- gaseous ZrPh(OMe)3, name: trimethoxo(phenyl)zirconium: G0W0@ωB97X-D3(BJ)//ωB97X-D3(BJ) (remark: not checked against measurements) binding energy of occupied level 13 (counted from the highest, with levels of like energy grouped) 15.3 eV, binding energy of occupied level 14 (counted from the highest, with levels of like energy grouped) 15.4 eV, binding energy of occupied level 15 (counted from the highest, with levels of like energy grouped) 16.6 eV, binding energy of occupied level 16 (counted from the highest, with levels of like energy grouped) 18.6 eV, binding energy of occupied level 17 (counted from the highest, with levels of like energy grouped) 19.0 eV, binding energy of occupied level 18 (counted from the highest, with levels of like energy grouped) 21.8 eV
- gaseous NiCl2(NH3), name: amminedichloronickel: G0W0@ωB97X-D3(BJ)//ωB97X-D3(BJ) (remark: not checked against measurements) binding energy of occupied level 13 (counted from the highest, with levels of like energy grouped) 13.1 eV, binding energy of occupied level 14 (counted from the highest, with levels of like energy grouped) 13.3 eV, binding energy of occupied level 15 (counted from the highest, with levels of like energy grouped) 13.3 eV, binding energy of occupied level 16 (counted from the highest, with levels of like energy grouped) 14.0 eV, binding energy of occupied level 17 (counted from the highest, with levels of like energy grouped) 14.6 eV, binding energy of occupied level 18 (counted from the highest, with levels of like energy grouped) 14.8 eV
- gaseous BCl2(OEt), name: dichloro(ethoxy)borane: G0W0@ωB97X-D3(BJ)//ωB97X-D3(BJ) binding energy of occupied level 13 (counted from the highest, with levels of like energy grouped) 18.4 eV
- gaseous As(NEtMe)2(OH), name: bis(ethylmethylamino)(hydroxy)arsine: G0W0@ωB97X-D3(BJ)//ωB97X-D3(BJ) binding energy of occupied level 13 (counted from the highest, with levels of like energy grouped) 15.9 eV, binding energy of occupied level 14 (counted from the highest, with levels of like energy grouped) 16.3 eV, binding energy of occupied level 15 (counted from the highest, with levels of like energy grouped) 16.7 eV, binding energy of occupied level 16 (counted from the highest, with levels of like energy grouped) 18.4 eV, binding energy of occupied level 17 (counted from the highest, with levels of like energy grouped) 19.4 eV